Calculated properties

rock salt GdN, (001) slab, 14.8 Å film by DFT (PBEsol) → magnetic moment 3.5 Bohr magnetons per atom
Al1 Co1 in R-3m, (10-10) slab, 3.9 Å film by DFT (PBE) → magnetic moment 0.5 Bohr magnetons per atom
MnP-type CrAs, (010) slab, 3.6 Å film by DFT (PBE) → magnetic moment 1.3 Bohr magnetons per atom
Se2 V1 in P-3m1, 2D sheet, 2 layers by DFT (PBE) (remark: doubtful) → magnetic moment 0.1 Bohr magnetons per atom
Fe1 Mn1 S1 Se1 in R3m, (11-20) slab, 5.2 Å film by hybrid DFT (HSE06) → magnetic moment 1.6 Bohr magnetons per atom
Fe in Fm-3m by DFT (PBEsol) (remark: doubtful) → magnetic moment 0.1 Bohr magnetons per atom; vs expt.: Fe (Im-3m): saturation moment per atom 2.217 μB
L12 Fe3Ni in Pm-3m, (111) slab, 6.0 Å film by DFT (PBEsol) → magnetic moment 2.2 Bohr magnetons per atom
L10 NiPt in P4/mmm, (110) slab, 3.8 Å film by DFT (LDA) → magnetic moment 0.6 Bohr magnetons per atom
VCrSe2 in P-3m1 by vdW-DF-cx (remark: not the ground state) → magnetic moment 1.3 Bohr magnetons per atom
Ni1 O1 in Fm-3m, (001) slab, 4.1 Å film by DFT (PBE) (remark: not the ground state) → magnetic moment 0.8 Bohr magnetons per atom
kagome FeGe, (10-10) slab, 5.7 Å film by DFT (LDA) → magnetic moment 0.9 Bohr magnetons per atom
Al1 Co1 Cu1 W1 in P4mm, (110) slab, 7.9 Å film by DFT (LDA) → magnetic moment 0.1 Bohr magnetons per atom
beta-FeB in Pnma by DFT (LDA) → magnetic moment 0.6 Bohr magnetons per atom; vs expt.: saturation moment per atom 0.56 μB (extrapolated to 0 K)
Ni, (11-20)-oriented slab, about 8 Å thick, with Co for the outermost Ni by DFT (LDA) → magnetic moment 1.0 Bohr magnetons per atom
O1-CoO2, 2D sheet, 1 layer by hybrid DFT (HSE06) → magnetic moment 0.3 Bohr magnetons per atom
rutile VO2 in P4_2/mnm, (100) slab, 4.5 Å film by DFT (r2SCAN) → magnetic moment 0.3 Bohr magnetons per atom
Co1 Fe2 Ni1 in P4/mmm, (110) slab, 4.1 Å film by DFT (PBE) → magnetic moment 2.1 Bohr magnetons per atom
Fe1 Ga1 Mn1 Pt1 in F-43m by DFT (PBE) → magnetic moment 1.0 Bohr magnetons per atom
O8 Ta1 Ti2 V1 in Pmm2 by DFT (PBE) → magnetic moment 0.1 Bohr magnetons per atom
Ag2 Ru1 in Fm-3m, (111) slab, 7.2 Å film by DFT (PBEsol) → magnetic moment 0.7 Bohr magnetons per atom
PdNi in C2/m, (001) surface, 17.3 Å film by DFT (r2SCAN) → magnetic moment 0.6 Bohr magnetons per atom
Fe1 Mo2 in P-3m1 by PW91 → magnetic moment 0.8 Bohr magnetons per atom
ε-FeSi in P2_13, (001) slab, 8.8 Å film by DFT (PBEsol) → magnetic moment 0.3 Bohr magnetons per atom
Br1 P1 V1 in P3m1, 2D sheet, 3 layers by DFT (LDA) → magnetic moment 0.3 Bohr magnetons per atom